Computed values

r2SCAN+U gives LiNiPO4 [Cmcm] an electric field gradient V_zz at Li of -0.24 ×10²¹ V/m², an asymmetry parameter η of the Li EFG tensor of 0.04, a modulus of the lithium nuclear quadrupole coupling e²Qq/h of 0.233 MHz, a highest ν_NQR(Li) of 0.117 MHz, an electric field gradient V_zz at Ni of -4.01 ×10²¹ V/m² and an asymmetry parameter η of the Ni EFG tensor of 0.10.
r²SCAN gives CrPd4Ag [Pmmm] an electric field gradient V_zz at Cr of 0.58 ×10²¹ V/m², an asymmetry parameter η of the Cr EFG tensor of 0.47, a modulus of the chromium nuclear quadrupole coupling e²Qq/h of 2.12 MHz, a highest ν_NQR(Cr) of 1.10 MHz, an electric field gradient V_zz at Ag of 1.09 ×10²¹ V/m² and an asymmetry parameter η of the Ag EFG tensor of 0.18.
r²SCAN gives Hf3Pt12In [P4/mmm] an electric field gradient V_zz at In of 2.21 ×10²¹ V/m², an asymmetry parameter η of the In EFG tensor of 0.00, a modulus of the indium nuclear quadrupole coupling e²Qq/h of 41.2 MHz and a highest ν_NQR(In) of 6.87 MHz.
r²SCAN gives SiSrZn [P-6m2] an electric field gradient V_zz at Sr of -2.43 ×10²¹ V/m², an asymmetry parameter η of the Sr EFG tensor of 0.00, a modulus of the strontium nuclear quadrupole coupling e²Qq/h of 17.9 MHz, a highest ν_NQR(Sr) of 2.99 MHz, an electric field gradient V_zz at Zn of 9.84 ×10²¹ V/m² and an asymmetry parameter η of the Zn EFG tensor of 0.00.
r²SCAN predicts that Ca₆MgSr [R-3m] has an electric field gradient V_zz at Sr of -2.30 ×10²¹ V/m², an asymmetry parameter η of the Sr EFG tensor of 0.00, a modulus of the strontium nuclear quadrupole coupling e²Qq/h of 17.0 MHz, a highest ν_NQR(Sr) of 2.83 MHz, an electric field gradient V_zz at Ca of 0.88 ×10²¹ V/m² and an asymmetry parameter η of the Ca EFG tensor of 0.25.
r²SCAN predicts that Sc2InS [R-3m] has an electric field gradient V_zz at Sc of 0.22 ×10²¹ V/m², an asymmetry parameter η of the Sc EFG tensor of 0.00, a modulus of the scandium nuclear quadrupole coupling e²Qq/h of 1.18 MHz, a highest ν_NQR(Sc) of 0.252 MHz, an electric field gradient V_zz at In of -26.0 ×10²¹ V/m² and an asymmetry parameter η of the In EFG tensor of 0.00.
r²SCAN gives Ge₂PtZr₆ [P-62m] an electric field gradient V_zz at Ge of 4.86 ×10²¹ V/m², an asymmetry parameter η of the Ge EFG tensor of 0.00, a modulus of the germanium nuclear quadrupole coupling e²Qq/h of 23.0 MHz and a highest ν_NQR(Ge) of 3.84 MHz.
r2SCAN+rVV10 predicts that SmTe₂Tl [R-3m] has an electric field gradient V_zz at Tl of -2.62 ×10²¹ V/m², an asymmetry parameter η of the Tl EFG tensor of 0.00, an electric field gradient V_zz at Te of 3.24 ×10²¹ V/m² and an asymmetry parameter η of the Te EFG tensor of 0.00.
r²SCAN predicts that VFeNi2 [P4/mmm] has an electric field gradient V_zz at V of -0.47 ×10²¹ V/m², an asymmetry parameter η of the V EFG tensor of 0.00, a modulus of the vanadium nuclear quadrupole coupling e²Qq/h of 0.595 MHz, a highest ν_NQR(V) of 0.127 MHz, an electric field gradient V_zz at Fe of 0.95 ×10²¹ V/m² and an asymmetry parameter η of the Fe EFG tensor of 0.00.
r2SCAN+rVV10 predicts that Cl₆HgRuTl [C2] has an electric field gradient V_zz at Ru of 15.1 ×10²¹ V/m², an asymmetry parameter η of the Ru EFG tensor of 0.55, a modulus of the ruthenium nuclear quadrupole coupling e²Qq/h of 168 MHz and a highest ν_NQR(Ru) of 47.9 MHz.
r²SCAN gives InRh₂Sc₃ [P4/mmm] an electric field gradient V_zz at Rh of 3.13 ×10²¹ V/m², an asymmetry parameter η of the Rh EFG tensor of 0.00, an electric field gradient V_zz at In of -8.41 ×10²¹ V/m², an asymmetry parameter η of the In EFG tensor of 0.00, a modulus of the indium nuclear quadrupole coupling e²Qq/h of 157 MHz and a highest ν_NQR(In) of 26.2 MHz.
r2SCAN+rVV10 gives Ag₆SeTe₂ [C2/c] an electric field gradient V_zz at Te of 8.04 ×10²¹ V/m², an asymmetry parameter η of the Te EFG tensor of 0.49, an electric field gradient V_zz at Se of 12.4 ×10²¹ V/m² and an asymmetry parameter η of the Se EFG tensor of 0.12.
r2SCAN+rVV10 gives zirconium tungsten molybdate (ZrWMoO₈) [P3m1] an electric field gradient V_zz at Zr of 2.69 ×10²¹ V/m², an asymmetry parameter η of the Zr EFG tensor of 0.00, a modulus of the zirconium nuclear quadrupole coupling e²Qq/h of 11.4 MHz, a highest ν_NQR(Zr) of 3.43 MHz, an electric field gradient V_zz at W of 6.38 ×10²¹ V/m² and an asymmetry parameter η of the W EFG tensor of 0.00.
r²SCAN gives CrLaN₄Y [P2₁/m] an electric field gradient V_zz at Cr of 2.33 ×10²¹ V/m², an asymmetry parameter η of the Cr EFG tensor of 0.47, a modulus of the chromium nuclear quadrupole coupling e²Qq/h of 8.45 MHz and a highest ν_NQR(Cr) of 4.38 MHz.
r2SCAN+rVV10 gives Fr₂PbS₂ [P2₁/c] an electric field gradient V_zz at Pb of 23.4 ×10²¹ V/m² and an asymmetry parameter η of the Pb EFG tensor of 0.79.
r²SCAN gives Ag₃AlSc₃Se₈ [R-3m] an electric field gradient V_zz at Ag of -1.81 ×10²¹ V/m², an asymmetry parameter η of the Ag EFG tensor of 0.48, an electric field gradient V_zz at Sc of 1.03 ×10²¹ V/m², an asymmetry parameter η of the Sc EFG tensor of 0.34, a modulus of the scandium nuclear quadrupole coupling e²Qq/h of 5.48 MHz and a highest ν_NQR(Sc) of 1.16 MHz.